Computed values

With rev-vdW-DF2, we obtain for RuCp2 adsorbed on Al-terminated RuAl(100) a longest intra-adsorbate Ru-C bond length of 2.19 Å and a d_max(C-C) within the adsorbate of 1.44 Å.
Calculations on RuCp2 adsorbed on Ru(0001) precovered with 10.1 O per nm² (simulation cell of 1.59 nm² in the surface plane) with rev-vdW-DF2 (remark: includes a transfer of charge that depends on the cell, and is probably overstated) yield a longest intra-adsorbate Ru-C bond length of 2.21 Å and a d_max(C-C) within the adsorbate of 1.44 Å.